Calculated properties

DFT (PBE) run on KNa3Ta2Nb2O12 (P-4m2) finished: ΔHf = -2.59 eV atom⁻¹
DFT (PBEsol) run on SnGe (tin germanide) (P-6m2, hexagonal), (0001) slab, film thickness: 14.4 Å, termination: H (remark: doubtful: it includes the strain energy of another functional's geometry) finished: excess energy per unit surface area vs. the bulk and free H2 molecules = 0.404 J/m²